Crystal  System  Method  Remark  Result
(001)-oriented polar orthorhombic Hf0.5Zr0.5O2 (space group Pca2_1) between short-circuited (110)-oriented tungsten electrodes  8 cation planes thick, ordered alloy, bcc W strained to fit the film, abrupt single-domain model, polarization counted from cubic fluorite, with Ta in place of the metal of the electrode's first plane at its top interface, at the bottom electrode  TASK on r2SCAN+rVV10 geometries  the same calculation in r2SCAN+rVV10 missed its lab check; includes any change in the interface's bonding  change in the electron barrier on polarization switching (pointing away from the electrode minus toward it) -0.58 eV
wurtzite Al0.67Sc0.33N(0001) thin-film capacitor with its top and bottom Mo(110) electrodes shorted together  8 cation planes thick, ordered alloy with zigzag chains of the rarer cation, bcc Mo strained to fit the film, abrupt single-domain model, with 1/3 N removed for each outermost cation at its top interface, at the bottom electrode  PBEsol with a finer k-mesh on r2SCAN+rVV10 geometries  the same calculation in r2SCAN+rVV10 missed its lab check; includes any change in the interface's bonding  change in the electron barrier on polarization switching (pointing away from the electrode minus toward it) -0.36 eV
(111)-oriented polar orthorhombic HfO2 (space group Pca2_1) between short-circuited (0001)-oriented ruthenium electrodes  8 cation planes thick, hcp Ru strained to fit the film, abrupt single-domain model, polarization counted from cubic fluorite  PBEsol with a finer k-mesh on r2SCAN+rVV10 geometries  the same calculation in r2SCAN+rVV10 missed its lab check; includes any change in the interface's bonding  change in the electron barrier on polarization switching (pointing away from the electrode minus toward it) -0.22 eV
wurtzite Zn0.67Mg0.33O(0001) thin-film capacitor with its top and bottom Ta(110) electrodes shorted together  8 cation planes thick, ordered alloy with zigzag chains of the rarer cation, bcc Ta strained to fit the film, single domain  LDA on r2SCAN+rVV10 geometries  the same calculation in r2SCAN+rVV10 missed its lab check; an interface reacted; carriers spilled into the film in r2SCAN+rVV10, so barriers and fields reflect a pinned band edge, not the interface; includes any change in the interface's bonding  change in the electron barrier on polarization switching (pointing away from the electrode minus toward it) -0.04 eV
(001)-oriented polar orthorhombic Hf0.5Zr0.5O2 (space group Pca2_1) between short-circuited titanium-terminated TiN(111) electrodes  8 cation planes thick, ordered alloy, rock-salt TiN strained to fit the film, abrupt single-domain model, polarization counted from cubic fluorite, with 1/2 F added for each outermost cation at its top interface, at the top electrode  r2SCAN+rVV10  this method missed its lab check; sensitive to spin; includes any change in the interface's bonding  change in the electron barrier on polarization switching (pointing away from the electrode minus toward it) -0.14 eV; effective screening length -0.012 Å
Ru(0001)/w-Al0.67Sc0.33N(0001)/Ru(0001) junction in short circuit  8 cation planes thick, ordered alloy with zigzag chains of the rarer cation, hcp Ru strained to fit the film, abrupt single-domain model, with 1/3 N removed for each outermost cation at its top interface, at the top electrode  LDA on r2SCAN+rVV10 geometries  the same calculation in r2SCAN+rVV10 missed its lab check; includes any change in the interface's bonding  change in the electron barrier on polarization switching (pointing away from the electrode minus toward it) 0.46 eV
short-circuited capacitor of tetragonal P4mm PbZr0.5Ti0.5O3(001) with Rh-terminated RhAl(001) electrodes  17 cation planes thick, ending in (Zr,Ti)O2, ordered alloy, CsCl-type RhAl strained to fit the film, abrupt single-domain model  PBEsol on r2SCAN+rVV10 geometries  the same calculation in r2SCAN+rVV10 missed its lab check; the electrode is strained by up to 5.2%; carriers spilled into the film in r2SCAN+rVV10, so barriers and fields reflect a pinned band edge, not the interface; includes any change in the interface's bonding  change in the electron barrier on polarization switching (pointing away from the electrode minus toward it) 1.32 eV
(001)-oriented polar orthorhombic ZrO2 (space group Pca2_1) between short-circuited (110)-oriented molybdenum electrodes  8 cation planes thick, bcc Mo strained to fit the film, abrupt single-domain model, polarization counted from cubic fluorite, with 1 O added for each outermost cation at its top interface, at the bottom electrode  PBEsol on r2SCAN+rVV10 geometries  the same calculation in r2SCAN+rVV10 missed its lab check; includes any change in the interface's bonding  change in the electron barrier on polarization switching (pointing away from the electrode minus toward it) 0.00 eV
(001)-oriented polar orthorhombic ZrO2 (space group Pca2_1) between short-circuited (111)-oriented platinum electrodes  8 cation planes thick, fcc Pt strained to fit the film, abrupt single-domain model, polarization counted from cubic fluorite  RPBE on r2SCAN+rVV10 geometries  the same calculation in r2SCAN+rVV10 missed its lab check; the electrode is strained by up to 5.3%; an electrode reconstructed; includes any change in the interface's bonding  change in the electron barrier on polarization switching (pointing away from the electrode minus toward it) -0.41 eV
Hf(0001)/w-Ga0.67Sc0.33N(0001)/Hf(0001) junction in short circuit  8 cation planes thick, ordered alloy with zigzag chains of the rarer cation, hcp Hf strained to fit the film, single domain  PBEsol on r2SCAN+rVV10 geometries  the same calculation in r2SCAN+rVV10 missed its lab check; an interface reacted; rough, as the potential in the film isn't linear; includes any change in the interface's bonding  change in the electron barrier on polarization switching (pointing away from the electrode minus toward it) -0.37 eV
a shorted capacitor of wurtzite Al0.67Sc0.33N (0001) between Ti-ended TiN(111) electrodes  8 cation planes thick, ordered alloy with zigzag chains of the rarer cation, rock-salt TiN strained to fit the film, abrupt single-domain model, with Ta in place of the metal of the electrode's first plane at its top interface, at the bottom electrode  PBEsol on r2SCAN+rVV10 geometries  the same calculation in r2SCAN+rVV10 missed its lab check; the electrode is strained by up to 5.6%; an electrode reconstructed; includes any change in the interface's bonding  change in the electron barrier on polarization switching (pointing away from the electrode minus toward it) -0.94 eV
a shorted capacitor of wurtzite ZnO (0001) between Ag(111) electrodes  8 cation planes thick, fcc Ag strained to fit the film, abrupt single-domain model  PBEsol on r2SCAN+rVV10 geometries  the same calculation in r2SCAN+rVV10 missed its lab check; sensitive to the k-mesh; a band edge is near the Fermi level in r2SCAN+rVV10, so carriers may spill into the film; includes any change in the interface's bonding  change in the electron barrier on polarization switching (pointing away from the electrode minus toward it) 0.28 eV
wurtzite Al0.67Sc0.33N(0001) thin-film capacitor with its top and bottom Pt(111) electrodes shorted together  8 cation planes thick, ordered alloy with zigzag chains of the rarer cation, fcc Pt strained to fit the film, abrupt single-domain model, with 1 N removed and 1 O added for each outermost cation at its top interface, at the top electrode  TASK on r2SCAN+rVV10 geometries  the same calculation in r2SCAN+rVV10 missed its lab check; a band edge is near the Fermi level in r2SCAN+rVV10, so carriers may spill into the film; includes any change in the interface's bonding  change in the electron barrier on polarization switching (pointing away from the electrode minus toward it) 2.15 eV
(001)-oriented polar orthorhombic HfO2 (space group Pca2_1) between short-circuited hafnium-terminated HfN(111) electrodes  8 cation planes thick, rock-salt HfN strained to fit the film, abrupt single-domain model, polarization counted from cubic fluorite  LDA on r2SCAN+rVV10 geometries  the same calculation in r2SCAN+rVV10 missed its lab check; the electrode is strained by up to 5.8%; includes any change in the interface's bonding  change in the electron barrier on polarization switching (pointing away from the electrode minus toward it) -0.71 eV
(001)-oriented polar orthorhombic HfO2 (space group Pca2_1) between short-circuited (110)-oriented tungsten electrodes  8 cation planes thick, bcc W strained to fit the film, abrupt single-domain model, polarization counted from cubic fluorite, with 1/2 H added for each outermost cation at its top interface, at the bottom electrode  r2SCAN+rVV10  this method missed its lab check; includes any change in the interface's bonding  change in the electron barrier on polarization switching (pointing away from the electrode minus toward it) -0.48 eV; effective screening length -0.037 Å
Ru(0001)/w-AlN(0001)/Ru(0001) junction in short circuit  8 cation planes thick, hcp Ru strained to fit the film, abrupt single-domain model, with 2/3 N added for each outermost cation at its top interface, at the top electrode  PBEsol with a finer k-mesh on r2SCAN+rVV10 geometries  the same calculation in r2SCAN+rVV10 missed its lab check; includes any change in the interface's bonding  change in the electron barrier on polarization switching (pointing away from the electrode minus toward it) -1.15 eV
a shorted capacitor of polar (Pca21) Hf0.5Zr0.5O2 (111) between Pt(111) electrodes  6 cation planes thick, ordered alloy, fcc Pt strained to fit the film, abrupt single-domain model, polarization counted from cubic fluorite, with 1/2 O added and 1/2 H added for each outermost cation at its top interface, at the top electrode  RPBE on r2SCAN+rVV10 geometries  the same calculation in r2SCAN+rVV10 missed its lab check; an electrode reconstructed; includes any change in the interface's bonding  change in the electron barrier on polarization switching (pointing away from the electrode minus toward it) 0.16 eV
(001)-oriented polar orthorhombic ZrO2 (space group Pca2_1) between short-circuited (110)-oriented tungsten electrodes  8 cation planes thick, bcc W strained to fit the film, abrupt single-domain model, polarization counted from cubic fluorite, with 1/2 O removed and 1/2 N added for each outermost cation at its top interface, at the bottom electrode  PBEsol on r2SCAN+rVV10 geometries  the same calculation in r2SCAN+rVV10 missed its lab check; includes any change in the interface's bonding  change in the electron barrier on polarization switching (pointing away from the electrode minus toward it) -0.33 eV
a shorted capacitor of polar (Pca21) Hf0.5Zr0.5O2 (111) between Rh(111) electrodes  6 cation planes thick, ordered alloy, fcc Rh strained to fit the film, abrupt single-domain model, polarization counted from cubic fluorite, with 1/2 O added and 1/2 H added for each outermost cation at its top interface, at the top electrode  PBEsol on r2SCAN+rVV10 geometries  the same calculation in r2SCAN+rVV10 missed its lab check; includes any change in the interface's bonding  change in the electron barrier on polarization switching (pointing away from the electrode minus toward it) -0.23 eV
wurtzite Al0.67Sc0.33N(0001) thin-film capacitor with its top and bottom Nb(111) electrodes shorted together  8 cation planes thick, ordered alloy with zigzag chains of the rarer cation, bcc Nb strained to fit the film, abrupt single-domain model  PBEsol on r2SCAN+rVV10 geometries  the same calculation in r2SCAN+rVV10 missed its lab check; the electrode is strained by up to 5.3%; includes any change in the interface's bonding  change in the electron barrier on polarization switching (pointing away from the electrode minus toward it) 0.22 eV
short-circuited Au/PbTiO3/Au heterostructure (tetragonal P4mm film, all layers (001)-oriented)  17 cation planes thick, ending in PbO, fcc Au strained to fit the film, abrupt single-domain model  TASK on r2SCAN+rVV10 geometries  the same calculation in r2SCAN+rVV10 missed its lab check; the electrode is strained by up to 5.7%; includes any change in the interface's bonding  change in the electron barrier on polarization switching (pointing away from the electrode minus toward it) 1.39 eV
short-circuited Rh/PbZr0.5Ti0.5O3/Rh heterostructure (tetragonal P4mm film, all layers (001)-oriented)  17 cation planes thick, ending in (Zr,Ti)O2, ordered alloy, fcc Rh strained to fit the film, abrupt single-domain model  PBEsol with a finer k-mesh on r2SCAN+rVV10 geometries  the same calculation in r2SCAN+rVV10 missed its lab check; the electrode is strained by up to 6.0%; includes any change in the interface's bonding  change in the electron barrier on polarization switching (pointing away from the electrode minus toward it) 0.86 eV